[DFT (r2SCAN)] Mg2Rh5AgB2 (magnesium rhodium silver boride) [P4/mbm]: unscreened Drude plasma frequency ħω_p = 4.56 eV, minimum unscreened plasma energy over polarizations = 2.48 eV, lowest-energy plasmon = 15.25 eV, −ε′/ε″ (633 nm) = 0.18, opaque-surface solar absorptance α_sol = 39 %, light transmittance τ_v of a 10 nm layer = 25 %
[DFT (r2SCAN)] Ta5Mo4Au intermetallic [P4/mmm]: unscreened Drude plasma frequency ħω_p = 4.60 eV, minimum unscreened plasma energy over polarizations = 3.89 eV, lowest-energy plasmon = 14.81 eV, −ε′/ε″ (633 nm) = 0.11, opaque-surface solar absorptance α_sol = 38 %, light transmittance τ_v of a 10 nm layer = 21 %
[DFT (r2SCAN)] SrCu4P2 (strontium copper phosphide) [R-3m]: unscreened Drude plasma frequency ħω_p = 2.94 eV, minimum unscreened plasma energy over polarizations = 2.59 eV, lowest-energy plasmon = 15.29 eV, opaque-surface solar absorptance α_sol = 57 %, light transmittance τ_v of a 10 nm layer = 28 %, spectral width of the indefinite-permittivity range = 0.00 eV
[DFT (r2SCAN)] Sr2NiCuGa2 intermetallic [Ibam]: unscreened Drude plasma frequency ħω_p = 3.61 eV, minimum unscreened plasma energy over polarizations = 2.56 eV, lowest-energy plasmon = 11.52 eV, −ε′/ε″ (633 nm) = 0.38, opaque-surface solar absorptance α_sol = 41 %, light transmittance τ_v of a 10 nm layer = 38 %
[DFT (r2SCAN)] Mg5IrPt4 intermetallic [P4/mmm]: unscreened Drude plasma frequency ħω_p = 5.39 eV, minimum unscreened plasma energy over polarizations = 5.28 eV, lowest-energy plasmon = 15.74 eV, −ε′/ε″ (633 nm) = 0.78, opaque-surface solar absorptance α_sol = 28 %, light transmittance τ_v of a 10 nm layer = 29 %
[DFT (r2SCAN)] KLi6RhO6 (potassium lithium rhodium oxide) [R-3m]: unscreened Drude plasma frequency ħω_p = 0.91 eV, minimum unscreened plasma energy over polarizations = 0.75 eV, lowest-energy plasmon = 0.67 eV, transparency window width above the plasmon energy = 0.65 eV, opaque-surface solar absorptance α_sol = 82 %, light transmittance τ_v of a 10 nm layer = 73 %
[DFT (r2SCAN)] TaNbIr2 intermetallic [P4/mmm]: unscreened Drude plasma frequency ħω_p = 7.66 eV, lowest-energy plasmon = 13.61 eV, opaque-surface solar absorptance α_sol = 37 %, light transmittance τ_v of a 10 nm layer = 16 %, spectral width of the indefinite-permittivity range = 0.00 eV, mean imaginary dielectric constant ε₂ due to interband transitions at wavelengths of 800 to 2500 nm = 14
[r2SCAN+rVV10] Hf2SbSe2 [R-3m]: unscreened Drude plasma frequency ħω_p = 3.05 eV, minimum unscreened plasma energy over polarizations = 0.81 eV, lowest-energy plasmon = 18.51 eV, interband absorption edge = 0.41 eV, opaque-surface solar absorptance α_sol = 60 %, light transmittance τ_v of a 10 nm layer = 44 %
[DFT (r2SCAN)] Sr3Au3Zn8 intermetallic [Immm]: unscreened Drude plasma frequency ħω_p = 4.66 eV, minimum unscreened plasma energy over polarizations = 4.26 eV, lowest-energy plasmon = 10.22 eV, −ε′/ε″ (633 nm) = 0.74, opaque-surface solar absorptance α_sol = 29 %, light transmittance τ_v of a 10 nm layer = 29 %
[DFT (r2SCAN)] As2Sc6Se3Te [C2/m]: unscreened Drude plasma frequency ħω_p = 2.98 eV, minimum unscreened plasma energy over polarizations = 2.18 eV, lowest-energy plasmon = 17.74 eV, opaque-surface solar absorptance α_sol = 56 %, light transmittance τ_v of a 10 nm layer = 63 %, spectral width of the indefinite-permittivity range = 0.00 eV
[DFT (r2SCAN)] B2CNi2Tm [I4/mmm]: unscreened Drude plasma frequency ħω_p = 4.77 eV, minimum unscreened plasma energy over polarizations = 4.60 eV, lowest-energy plasmon = 19.82 eV, opaque-surface solar absorptance α_sol = 45 %, light transmittance τ_v of a 10 nm layer = 26 %, spectral width of the indefinite-permittivity range = 0.00 eV
[r2SCAN+rVV10] SrZrSb2 (strontium zirconium antimonide) [R3m]: unscreened Drude plasma frequency ħω_p = 2.49 eV, minimum unscreened plasma energy over polarizations = 2.05 eV, lowest-energy plasmon = 14.28 eV, opaque-surface solar absorptance α_sol = 59 %, light transmittance τ_v of a 10 nm layer = 46 %, spectral width of the indefinite-permittivity range = 0.00 eV
[DFT (r2SCAN)] Ca3Pt2P3 [Cmcm]: unscreened Drude plasma frequency ħω_p = 2.79 eV, minimum unscreened plasma energy over polarizations = 1.09 eV, lowest-energy plasmon = 15.66 eV, opaque-surface solar absorptance α_sol = 60 %, light transmittance τ_v of a 10 nm layer = 39 %, spectral width of the indefinite-permittivity range = 0.53 eV
[DFT (r2SCAN)] MgAg8Sn2 intermetallic [C2/m]: unscreened Drude plasma frequency ħω_p = 5.93 eV, minimum unscreened plasma energy over polarizations = 5.57 eV, lowest-energy plasmon = 9.00 eV, −ε′/ε″ (633 nm) = 0.98, opaque-surface solar absorptance α_sol = 23 %, light transmittance τ_v of a 10 nm layer = 22 %
[DFT (r2SCAN)] Y8Ge5P [I-4]: unscreened Drude plasma frequency ħω_p = 1.53 eV, minimum unscreened plasma energy over polarizations = 1.46 eV, lowest-energy plasmon = 15.04 eV, opaque-surface solar absorptance α_sol = 54 %, light transmittance τ_v of a 10 nm layer = 32 %, spectral width of the indefinite-permittivity range = 0.00 eV
[DFT (r2SCAN)] MgPd6Au2 intermetallic [C2/m]: unscreened Drude plasma frequency ħω_p = 3.75 eV, minimum unscreened plasma energy over polarizations = 3.36 eV, −ε′/ε″ (633 nm) = 0.55, opaque-surface solar absorptance α_sol = 32 %, light transmittance τ_v of a 10 nm layer = 26 %, spectral width of the indefinite-permittivity range = 0.00 eV